Simulation summary

- ordered TiMoS2.5Se1.5 [Cm]: r²SCAN+D3(BJ) average nearest-neighbor distance around Mo (CN = 6) 2.461 Å